Calculations on hexagonal Na$_{4}$Al$_{3}$Ti$_{3}$O$_{12}$Cl (P6$_{3}$) with r2SCAN yield a net spin moment of 0.00 μB per atom.